Computed values

With DFT (r2SCAN), we obtain for Mg<sub>2</sub>Ni<sub>2</sub>Sn (No. 71) an E<sub>f</sub> of -0.2 eV per atom.
With DFT (r2SCAN), we obtain for Fe<sub>4</sub>Ni<sub>3</sub>Si (No. 71) a real dielectric function ε<sub>1</sub>(633 nm) of -4.4 and an imaginary dielectric function ε<sub>2</sub>(633 nm) of 23.
With DFT (r2SCAN), we obtain for LaMn<sub>4</sub>Si<sub>4</sub>Y (No. 123) a worst-axis resistivity scaling figure of merit ρ<sub>0</sub> × λ of 46.6 ×10⁻¹⁶ Ω m².
With r²SCAN+rVV10, we obtain for C<sub>8</sub>H<sub>9</sub>F<sub>8</sub>N<sub>4</sub>NiP (No. 15) a net spin moment of 0.0 μ_B/atom.
Calculations on CuMgF5 (P21/c) with r²SCAN shifted to the HSE06 gap yield a refractive index at 589 nm nearly normal to the bc plane of 1.67, an index of refraction along b at a wavelength of 589 nm of 1.70 and a refractive index n for 589 nm light polarised at 3° to the c axis of 1.75.
With DFT (r2SCAN), we obtain for ScHfNi4Ga2 (P-6m2) a hyperbolic window width of 0.00 eV and a mean interband ε″ (800–2500 nm) of 27.
With r²SCAN+rVV10, we obtain for Br<sub>10</sub>O<sub>4</sub>Pb<sub>9</sub> (No. 85) an energy separation between the two highest valence bands of 0.00 eV.
With DFT (r2SCAN), we obtain for Al<sub>8</sub>Rh<sub>2</sub>Si (No. 12) an interband imaginary permittivity ε″ at 0.5 eV of 47, an interband imaginary permittivity ε″ at 0.75 eV of 30, an interband imaginary permittivity ε″ at 1 eV of 26, an interband imaginary permittivity ε″ at 1.25 eV of 25, an interband imaginary permittivity ε″ at 1.5 eV of 30 and an interband imaginary permittivity ε″ at 2 eV of 35.
Calculations on CaLaO<sub>4</sub>Ti (No. 39) with r²SCAN+U shifted to the HSE06 gap yield a theoretical excess of the optical onset over the energy gap of 0.28 eV, a direct absorption onset at α = 10 μm⁻¹ of 2.15 eV, a direct optical absorption coefficient α at λ = 589 nm of 7.6 per μm and a photovoltaic efficiency limit of a 0.5 μm film from direct optical transitions of 19.5 %.
Calculations on Cs2PdPo2 (Immm) with r²SCAN shifted to the HSE06 gap with spin–orbit coupling yield a long-wavelength limit of the optical refractive index n<sub>∞</sub> of 2.92, a clamped-ion dielectric permittivity ε(∞) of 8.52, a refractive index at a wavelength of 589 nm of 2.57, a birefringence in the long-wavelength limit of 1.200, an optical anisotropy Δn (589 nm) of 0.561 and a direct absorption onset at α = 1 μm⁻¹ of 1.48 eV.
Calculations on YbYAgS3 (C2/m) with DFT (r2SCAN) yield a density of states at the Fermi level of 0.41 per eV per atom.
Calculations on ZrMn5Al7 (Cm) with DFT (r2SCAN) yield an average QTAIM atomic volume of Zr of 16.0 Å³, an average QTAIM atomic volume of Mn of 17.0 Å³ and an average QTAIM atomic volume of Al of 13.3 Å³.
Calculations on CsO<sub>3</sub>RbSe (No. 164) with hybrid DFT (HSE06) yield a theoretical band gap E<sub>g</sub> of 5.6 eV.
Calculations on Pt<sub>3</sub>RhSi<sub>4</sub>Y<sub>2</sub> (No. 115) with DFT (r2SCAN) yield a bare intraband plasma frequency ħω_p of 4.39 eV, an unscreened plasma energy (minimum over polarisation directions) of 3.70 eV, a lowest plasmon energy ħω_pl of 18.86 eV, a −Re(ε)/Im(ε) at a wavelength of 633 nm of 0.04, a solar-weighted absorptance of an optically thick sample of 47 % and a visible light transmission (VLT) through a 10 nm film of 34 %.
With DFT (r2SCAN), we obtain for CaCoIn<sub>4</sub> (No. 51) an absolute value of eQV_zz/h at the cobalt nucleus of 5.68 MHz and a highest nuclear quadrupole resonance frequency of cobalt of 1.11 MHz.
Calculations on Cu<sub>4</sub>La<sub>3</sub>Zn<sub>4</sub> (No. 71) with DFT (r2SCAN) yield a density of states at the Fermi level of 0.64 per eV per atom.
With r²SCAN+rVV10 shifted to the HSE06 gap, we obtain for CuLa<sub>2</sub>NaS<sub>4</sub> (No. 63) a refractive index at 589 nm for light polarized along a of 2.54, an index of refraction along b at a wavelength of 589 nm of 2.48 and a refractive index for 589 nm light polarised parallel to the c-axis of 2.63.
With DFT (r2SCAN), we obtain for AuHf<sub>3</sub>Pt<sub>12</sub> (No. 123) a bare intraband plasma frequency ħω_p of 3.77 eV, an unscreened plasma energy (minimum over polarisation directions) of 2.75 eV, a solar-weighted absorptance of an optically thick sample of 42 %, a visible light transmission (VLT) through a 10 nm film of 13 %, a hyperbolic window width of 0.00 eV and a mean interband ε″ (800–2500 nm) of 30.
With r²SCAN+U, we obtain for CdNi<sub>4</sub>O<sub>8</sub> (No. 166) a DOS effective mass m<sub>d</sub>* of the conduction band of 2.1 m0, a N<sub>c</sub> at room temperature of 7.9e+19 cm^-3, a spacing of the two lowest conduction bands in the spin channel of the CBM of 0.00 eV, a hole effective mass of 1.2 m0, a m<sub>h</sub>* (DOS) of 2.4 m0 and a VB effective density of states at room temperature of 9.3e+19 cm^-3.
With DFT (r2SCAN), we obtain for C40 TaGe2 (P6422) a bare intraband plasma frequency ħω_p of 3.83 eV, a lowest plasmon energy ħω_pl of 19.87 eV, a solar-weighted absorptance of an optically thick sample of 45 %, a visible light transmission (VLT) through a 10 nm film of 12 %, a hyperbolic window width of 0.00 eV and a mean interband ε″ (800–2500 nm) of 28.
With r²SCAN+rVV10, we obtain for Ba<sub>3</sub>KNpS<sub>6</sub> (No. 167) a net spin moment of 0.0 μ_B/atom.
Calculations on LaS<sub>6</sub>Y<sub>5</sub> (No. 12) with DFT (r2SCAN) yield a real dielectric function ε<sub>1</sub>(633 nm) of -6.3 and an imaginary dielectric function ε<sub>2</sub>(633 nm) of 2.0.
Calculations on CrIS (No. 59) with r²SCAN+rVV10 yield an electron effective mass m* of 0.78 m0.
Calculations on Cl<sub>6</sub>CsCuI<sub>2</sub> (No. 2) with hybrid DFT (HSE06) yield a theoretical band gap E<sub>g</sub> of 0.0 eV.
With r²SCAN+rVV10, we obtain for Cl<sub>6</sub>GeHf (No. 163) a second-order elastic constant C<sub>11</sub> of 35.1 GPa, a second-order elastic constant C<sub>12</sub> of 19.5 GPa, a second-order elastic constant C<sub>13</sub> of 5.2 GPa, a second-order elastic constant C<sub>33</sub> of 22.5 GPa, a second-order elastic constant C<sub>44</sub> of 6.3 GPa and a second-order elastic constant C<sub>15</sub> of -1.9 GPa.
With DFT (r2SCAN), we obtain for Ga<sub>3</sub>Pt<sub>2</sub>Sc<sub>2</sub>Sn (No. 8) a mean interband ε″ (800–2500 nm) of 26.
Calculations on Tl2U3O8(TeO3)2 (P-1) with DFT (r2SCAN) yield an energy separation between the two highest valence bands of 0.17 eV.
With r²SCAN shifted to the HSE06 gap, we obtain for CdH<sub>6</sub>Li<sub>2</sub>Ru (No. 8) a n(589 nm) at 28° from the b axis of 1.78, a 589 nm refractive index along an indicatrix axis inclined at 33° to a of 1.78 and a refractive index n for 589 nm light polarised at 3° to the c axis of 2.07.
Calculations on Br<sub>2</sub>Cl<sub>4</sub>NaSb (No. 84) with hybrid DFT (HSE06) yield a theoretical direct band gap of 2.84 eV, a theoretical electronic band gap E<sub>g</sub> with SOC included of 2.74 eV and a theoretical spin-orbit-corrected direct band-gap energy of 2.79 eV.
Calculations on Fe<sub>5</sub>Mn<sub>3</sub> (No. 65) with DFT (r2SCAN) yield a plasma frequency of 3.62 eV, a root-mean-square Fermi velocity of 3.13 ×10⁵ m/s, a resistivity–mean free path product (ρλ) of 12.9 ×10⁻¹⁶ Ω m², an ω<sub>p</sub>,min of 3.15 eV, a highest plasma frequency ω<sub>p</sub> in any direction of 4.25 eV and a ρ × λ (best axis) of 9.06 ×10⁻¹⁶ Ω m².
Calculations on Mg3Ag8 (C2/m) with DFT (r2SCAN) yield a mean net atomic charge of Mg from Bader analysis of 1.56 e and a mean net atomic charge of Ag from Bader analysis of -0.59 e.
With DFT (r2SCAN), we obtain for ScIn2S4 (Imma) an interband imaginary permittivity ε″ at 0.5 eV of 12, an interband imaginary permittivity ε″ at 0.75 eV of 5.8, an interband imaginary permittivity ε″ at 1 eV of 1.6, an interband imaginary permittivity ε″ at 1.25 eV of 2.8, an interband imaginary permittivity ε″ at 1.5 eV of 2.1 and an interband imaginary permittivity ε″ at 2 eV of 1.5.